{"compound": "Ba2GeSe2S2", "space_group": "#40", "system": "carriers: holes", "method": "HSE06", "smallest principal hole effective mass (HSE06) [m₀]": 0.64, "maximum effective mass of holes over all directions with the HSE06 hybrid functional [m₀]": 1.87, "assured hole density-of-states effective mass (HSE06) [m₀]": 0.95, "hole Fermi surface complexity factor (HSE06)": 0.9, "assured valence-band Fermi surface complexity factor Nv*K* from HSE06": 0.9, "smallest HSE06 direct gap between the top two valence bands near the band edge [eV]": 0.02}